Simulation summary

formula	space group	case	method	minimum surface energy among (001) terminations at the Tl-rich end of the chemical potential range [J/m2]	work function of the energetically preferred (001) termination in the thallium-rich limit [eV]
TlZr$_4$C$_3$	No. 194	face: (0 0 1), rich: Tl	r²SCAN	1.00	4.39